compound & space group & case & theory & remark & result \\
\hline
bimolecular oxidative-addition reaction between RhCl(CO)(g) and PH3(g) producing RhH(PH2)Cl(CO)(g) & - & - & PW6B95-D3(BJ)//ωB97X-D3(BJ) & the same calculation in ωB97M-V missed its lab check on activation energies & enthalpic barrier at 298 K from infinitely separated reactants along the triplet reaction path 1.9 kJ/mol \\
RuSi & Pm-3m & substitutional Mo on the Ru site, chemical potentials bounded by the elemental phases or spontaneous vacancy formation, competing compounds not considered & PBEsol on r2SCAN geometries & not checked against measurements; may not be converged with the cell's size & solution energy of Mo under Ru-rich conditions, relative to bulk Mo 0.17 eV; solution energy of Mo under Si-rich conditions, relative to bulk Mo -0.75 eV \\
amorphous indium gallium zinc oxide with an atomic ratio of In:Ga:Zn = 4:1:1 & - & O atom (bonded to 2 In and 2 Zn; to 2 In, 1 Ga and 1 Zn without the defect; 2.80 Å from the defect) at an O vacancy with one H 3.6 Å away (charge -1; as H on metal; the missing O was bonded to 2 In, 1 Ga and 1 Zn; the metals nearest to the vacant site are Zn at 1.8 Å, In at 1.8 Å, Zn at 2.5 Å, In at 2.7 Å and In at 3.5 Å) & HSE06 on r2SCAN geometries & such values missed their lab check; a learned potential made the glass; it may ionize in a larger cell; metals trap two of the electrons, and in HSE06 such forms are almost never as stable as charge +1 & nuclear quadrupole coupling constant C_Q of ¹⁷O 3.03 MHz \\
non-polar orthorhombic (Pbcn) HfO2 with C on 3.12% of the anion sites and compensating vacancies on 3.12% of the O sites & - & Hf32C2O60 cell at its equilibrium lattice parameters & DFT-r2SCAN & not checked against measurements & energy difference from the polar Pca2_1 phase, E − E(Pca2_1) 56.6 meV per formula unit \\
amorphous indium gallium zinc oxide with an atomic ratio of In:Ga:Zn = 1:3:2 & - & O atom (of those within 4 Å) whose 1s level changes most at interstitial H (charge -1) & HSE06 on r2SCAN geometries & such values missed their lab check; a learned potential made the glass; some sites aren't minima in HSE06; some sites include a lasting rearrangement of the glass; most sites probably have a lower form & ⟨abs(C_Q)⟩ of ¹⁷O over 3 sites bonded to 1 In, 2 Ga and 1 Zn 2.26 MHz; ⟨abs(C_Q)⟩ of ¹⁷O over 6 sites bonded to 1 In, 1 Ga and 1 Zn 4.41 MHz; ⟨abs(C_Q)⟩ of ¹⁷O over 4 sites bonded to 1 In, 1 Ga and 2 Zn 2.93 MHz \\
wurtzite AlN with 8.33% Ca and 8.33% Zr on the cation sublattice & - & ε = -2% (biaxial), (0001) film, Al40Ca4Zr4N48 SQS supercell, collective wurtzite-to-wurtzite inversion via the layered-hexagonal geometry & r2SCAN+rVV10 & - & volume per cation at the transition state 20.22 Å³; (c/a)_TS 1.505; theoretical band gap (at the transition state) 2.18 eV \\
wurtzite InN & P63mc & Be on In's site & DFT-HSE06 & this charge state isn't settled & Be–N nearest-neighbour bond length for charge +2 1.64 angstrom; off-center distance of the Be dopant, charge state +2 0.78 angstrom; Be–N nearest-neighbour bond length for charge -1 1.87 angstrom; off-center distance of the Be dopant, charge state -1 0.03 angstrom \\
Si0.5Ge0.5(100) bearing OH at the Si end and H at the Ge end of each dimer, zigzagging along the dimer row & - & band of the symmetric N-C stretch of CH3 bonded to N (3 modes per cell) at the reacting site after the step O-H* + Hf(NMe2)4 → O-Hf(NMe2)3* + HNMe2, cell area 1.2 nm² & r2SCAN+rVV10 & not checked against measurements; one random arrangement of the alloy; the product may have lower forms & IR intensity per cell with the field normal to the surface 100 km/mol \\
reaction SiH3Cl* → SiH3* + Cl* on Si-terminated CoSi2(111) precovered with 2.7 Me-amd per nm² & - & 1.49 nm² cell, Me-amd: N,N'-dimethylacetamidinate & RPBE//rev-vdW-DF2 & the layer has a lower arrangement that the search missed; any barrier to entering the layer is left out; the saddle is mainly another motion than the bond's breaking & apparent activation barrier, referenced to the gas-phase reactant 1.70 eV \\
AlN & - & Zn-Mg pair (Zn_Al–Mg_Al), charge -1, spin 1/2, about Cs symmetry, nucleus: Zn with 4 N at 1.97 to 2.11 Å, part of the defect, 2.11 Å from the atom with the most spin & DD-PBE0 on HSE06 geometries & the isotropic part lacks core polarization & isotropic part of the zinc-67 hyperfine coupling -46.5 MHz; ⁶⁷Zn anisotropic hyperfine constant b (A∥ = a + 2b) 8.87 MHz \\
rhombohedral Bi2Se3 & R-3m & interstitial H & r2SCAN+rVV10 with HSE06 band edges & a lower state may be missing; this method missed its lab check & upper limit of the stable charge-state range 1 e; lowest stable net charge 0.00 e \\
ordered GeSe0.25S0.75 & P-1 & interstitial Cr, alloy with an ordered atomic arrangement & r2SCAN+rVV10 with HSE06 band edges & a lower state may be missing; a further charge may be stable & lowest stable net charge -1 e \\